Computed values

Compound	Space group	Functional	Highest phonon frequency at q = 0 for the cell used in the calculation [1/cm]	Mixing energy relative to Cd3F2Br4 and Cd3F2Cl4 in the I4/mmm structure [meV/atom]
Cd3F2Br2Cl2	Fmmm	PET-MAD-S 1.6 (machine-learned potential)	516.6	-1.437